rev-vdW-DF2 run on the reaction CH3CH(CH2)NH2* → CH2CH(CH2)NH2* + H* on Al-terminated NiAl(100) (remark: this method missed its lab check) finished: activation barrier from the adsorbed reactant = 1.40 eV
r2SCAN+rVV10 run on N3≡Ga• dangling bond near the SiO2/GaN polar-face interfaces, 0.7 Å into the GaN from interface 1, the Ga face, (0001), of GaN against SiO2, total charge 0, reaction: among the atoms of Ga-H + NH3, a step that breaks Ga-H and N-H and forms Ga-N and H-H (remark: one path at one site in one model; a more direct path may be much lower; not checked against measurements) finished: forward barrier = 1.57 eV, reverse barrier = 0.36 eV